Simulation summary

reaction Sc(Me-amd)3(g) + SiH3Cl(g) → ScSi(s) + 3 C2H4(g) + 6 HCN(g) + 11/2 H2(g) + HCl(g), Me-amd: N,N'-dimethylacetamidinate | optB88-vdW//rev-vdW-DF2 (remark: this method missed its lab check, putting depositions too far uphill) | reaction energy without zero-point or thermal corrections 15.01 eV | Gibbs free energy of reaction at 200 °C and 1 bar partial pressure of each gas 4.21 eV | Gibbs free energy of reaction at 300 °C and 1 bar partial pressure of each gas 2.31 eV | Gibbs free energy of reaction at 400 °C and 1 bar partial pressure of each gas 0.41 eV
reaction 1/2 [Al(CH3)2Cl]2(g) + 1/4 [CuCl]4(g) → Cu(s) + Al(CH3)Cl2(g) + CH3(g) | r2SCAN+rVV10//rev-vdW-DF2 (remark: this method missed its lab check, putting depositions too far uphill) | reaction energy without zero-point or thermal corrections 1.06 eV | Gibbs free energy of reaction at 200 °C and 1 bar partial pressure of each gas 0.07 eV | Gibbs free energy of reaction at 300 °C and 1 bar partial pressure of each gas -0.11 eV | Gibbs free energy of reaction at 400 °C and 1 bar partial pressure of each gas -0.29 eV
the reaction MoO2Cl2(g) + 10 SiH2Cl2(g) → MoSi2(s) + 5 SiHCl3(g) + SiCl2(g) + 2 SiO(g) + 5 H2(g) + 5 HCl(g) | rev-vdW-DF2 (remark: this method missed its lab check, putting depositions too far uphill) | reaction energy without zero-point or thermal corrections 4.92 eV | Gibbs free energy of reaction at 200 °C and 1 bar partial pressure of each gas 0.77 eV | Gibbs free energy of reaction at 300 °C and 1 bar partial pressure of each gas -0.01 eV | Gibbs free energy of reaction at 400 °C and 1 bar partial pressure of each gas -0.80 eV
reaction Ti(C6H6)2(g) + 2 SiCl4(g) + 7 H2(g) → TiSi2(s) + C6H6(g) + 3 C2H4(g) + 8 HCl(g) | r2SCAN+rVV10//rev-vdW-DF2 (remark: this method missed its lab check, putting depositions too far uphill) | reaction energy without zero-point or thermal corrections 5.41 eV | Gibbs free energy of reaction at 200 °C and 1 bar partial pressure of each gas 3.72 eV | Gibbs free energy of reaction at 300 °C and 1 bar partial pressure of each gas 3.27 eV | Gibbs free energy of reaction at 400 °C and 1 bar partial pressure of each gas 2.84 eV